Simulation summary

Fe<sub>3</sub>RuCo<sub>2</sub>Ni<sub>2</sub> [Fmm2, no. 42]; HSE06; calculated energy band gap 0.0 eV